Relaxed structures from a DFT study of these cases:
- interstitial O in HfB2 (P6/mmm)
- a neutral B vacancy in HfB2 (P6/mmm)
- O trapped at a vacancy of B in HfB2 (P6/mmm)
- a neutral Hf vacancy in HfB2 (P6/mmm)
- O trapped at a vacancy of Hf in HfB2 (P6/mmm)
- O migration by the interstitial mechanism in HfB2 (P6/mmm)

They can include metastable forms, forms that only their symmetry keeps from distorting, and reference structures, such as a clean host or a free molecule. Many lattices were held, and may come from another functional. Learned potentials proposed many of the starting structures, and made any amorphous part.

A supercell (128 B, 63 Hf and 1 O atoms), relaxed in r2SCAN:
192
Lattice="-6.2663 -10.8536 0 -12.5327 0 0 0 0 -13.9056" pbc="T T T"
Hf -17.246 -8.176 -13.898
Hf -7.813 -8.175 -13.898
Hf -3.095 -0.007 -13.898
O -11.929 -1.046 -13.258
B -7.814 -9.97 -12.169
B -14.101 -9.942 -12.164
B -10.96 -9.948 -12.165
B -9.388 -9.05 -12.156
B -6.258 -9.072 -12.17
B -12.531 -9.04 -12.169
B -15.663 -7.228 -12.164
B -12.532 -7.23 -12.17
B -9.394 -7.244 -12.167
B -6.268 -7.248 -12.156
B -14.1 -6.322 -12.17
B -10.963 -6.328 -12.171
B -7.829 -6.34 -12.167
B -4.704 -6.337 -12.165
B -14.105 -4.513 -12.171
B -10.966 -4.514 -12.179
B -7.838 -4.523 -12.171
B -4.706 -4.522 -12.169
B -12.538 -3.598 -12.177
B -9.408 -3.614 -12.179
B -6.273 -3.616 -12.17
B -3.139 -3.613 -12.164
B -12.627 -1.763 -12.151
B -9.415 -1.794 -12.177
B -6.274 -1.804 -12.17
B -7.838 -0.895 -12.171
B -4.708 -0.903 -12.164
B -10.959 -0.8 -12.151
B -17.208 -9.879 -12.102
B -15.659 -9.021 -12.146
B -3.158 -1.803 -12.146
B -1.64 -0.891 -12.101
Hf -15.659 -10.833 -10.417
Hf -12.538 -10.847 -10.431
Hf -9.414 -10.849 -10.413
Hf -6.281 -10.829 -10.371
Hf -14.093 -8.127 -10.424
Hf -10.971 -8.132 -10.425
Hf -7.834 -8.138 -10.424
Hf -4.697 -8.126 -10.413
Hf -12.534 -5.413 -10.434
Hf -9.401 -5.424 -10.437
Hf -6.271 -5.419 -10.425
Hf -3.136 -5.42 -10.431
Hf -10.974 -2.7 -10.428
Hf -7.844 -2.705 -10.434
Hf -4.715 -2.712 -10.424
Hf -1.588 -2.709 -10.417
B -17.23 -9.939 -8.679
B -14.099 -9.943 -8.687
B -10.972 -9.943 -8.684
B -7.841 -9.941 -8.681
B -15.664 -9.035 -8.688
B -12.535 -9.04 -8.689
B -9.407 -9.038 -8.685
B -6.269 -9.034 -8.682
B -15.663 -7.226 -8.685
B -12.532 -7.229 -8.689
B -9.403 -7.23 -8.691
B -6.269 -7.226 -8.685
B -14.101 -6.324 -8.69
B -10.968 -6.325 -8.692
B -7.836 -6.326 -8.691
B -4.702 -6.323 -8.684
B -14.101 -4.517 -8.691
B -10.969 -4.516 -8.697
B -7.838 -4.517 -8.692
B -4.703 -4.519 -8.688
B -12.537 -3.615 -8.685
B -9.404 -3.613 -8.697
B -6.273 -3.616 -8.689
B -3.139 -3.615 -8.687
B -12.538 -1.804 -8.692
B -9.4 -1.804 -8.686
B -6.273 -1.804 -8.69
B -3.143 -1.805 -8.688
B -10.968 -0.898 -8.692
B -7.837 -0.9 -8.691
B -4.71 -0.902 -8.685
B -1.577 -0.901 -8.679
Hf -15.664 -10.85 -6.952
Hf -12.534 -10.851 -6.951
Hf -6.268 -10.851 -6.954
Hf -14.099 -8.136 -6.952
Hf -10.969 -8.137 -6.952
Hf -7.835 -8.138 -6.951
Hf -12.533 -5.426 -6.955
Hf -9.401 -5.425 -6.955
Hf -6.268 -5.423 -6.952
Hf -3.135 -5.425 -6.951
Hf -10.968 -2.711 -6.959
Hf -7.834 -2.713 -6.955
Hf -4.704 -2.712 -6.952
Hf -1.571 -2.713 -6.952
Hf -9.403 -10.851 -6.949
Hf -4.701 -8.136 -6.949
B -7.833 -9.95 -5.214
B -17.231 -9.949 -5.213
B -14.096 -9.948 -5.216
B -10.966 -9.949 -5.214
B -15.664 -9.043 -5.217
B -12.532 -9.046 -5.215
B -9.4 -9.046 -5.214
B -6.266 -9.046 -5.214
B -15.665 -7.236 -5.212
B -12.531 -7.237 -5.214
B -9.398 -7.237 -5.216
B -6.266 -7.236 -5.214
B -14.101 -6.332 -5.217
B -10.964 -6.333 -5.219
B -7.833 -6.334 -5.216
B -4.7 -6.332 -5.214
B -14.101 -4.525 -5.217
B -10.964 -4.526 -5.222
B -7.833 -4.525 -5.219
B -4.7 -4.524 -5.215
B -12.534 -3.621 -5.22
B -9.398 -3.621 -5.222
B -6.267 -3.62 -5.214
B -3.136 -3.62 -5.216
B -12.533 -1.811 -5.224
B -9.397 -1.81 -5.22
B -6.265 -1.808 -5.217
B -3.136 -1.81 -5.217
B -10.965 -0.906 -5.224
B -7.83 -0.905 -5.217
B -4.7 -0.905 -5.212
B -1.568 -0.906 -5.213
Hf -15.663 -10.852 -3.488
Hf -17.233 -8.148 -3.473
Hf -14.097 -8.139 -3.478
Hf -10.965 -8.144 -3.479
Hf -7.83 -8.147 -3.473
Hf -15.668 -5.433 -3.473
Hf -12.532 -5.437 -3.486
Hf -9.393 -5.438 -3.481
Hf -6.264 -5.43 -3.479
Hf -10.961 -2.722 -3.502
Hf -7.825 -2.72 -3.486
Hf -4.703 -2.716 -3.478
Hf -1.57 -2.716 -3.489
Hf -12.531 -0.003 -3.493
Hf -6.261 -0.002 -3.473
Hf -3.127 -0.004 -3.473
B -10.965 -4.527 -1.756
B -12.536 -3.61 -1.764
B -9.397 -3.622 -1.756
B -12.527 -1.818 -1.814
B -9.405 -1.802 -1.764
B -10.962 -0.914 -1.815
B -17.247 -9.983 -1.72
B -14.102 -9.951 -1.737
B -10.953 -9.954 -1.735
B -7.804 -9.973 -1.72
B -15.673 -9.052 -1.749
B -9.381 -9.06 -1.738
B -6.261 -9.082 -1.72
B -12.527 -9.048 -1.739
B -6.263 -7.26 -1.738
B -15.67 -7.246 -1.737
B -12.529 -7.24 -1.74
B -9.389 -7.25 -1.738
B -14.099 -6.333 -1.739
B -10.963 -6.341 -1.743
B -7.827 -6.347 -1.738
B -4.702 -6.345 -1.735
B -14.097 -4.521 -1.745
B -7.827 -4.53 -1.743
B -4.7 -4.529 -1.739
B -6.265 -3.623 -1.74
B -3.13 -3.617 -1.737
B -6.265 -1.81 -1.739
B -3.124 -1.807 -1.749
B -7.836 -0.906 -1.745
B -4.689 -0.906 -1.737
B -1.531 -0.909 -1.72
Hf -10.951 -2.741 -0.066
Hf -12.531 -10.851 -0.001
Hf -15.666 -10.833 -0.011
Hf -14.099 -8.139 -0.002
Hf -10.958 -8.146 -0.001
Hf -12.531 -5.421 -0.006
Hf -9.394 -5.437 -0.004
Hf -6.266 -5.438 -0.001
Hf -3.136 -5.427 -0.001
Hf -7.839 -2.713 -0.006
Hf -4.701 -2.714 -0.002
Hf -1.585 -2.704 -0.012
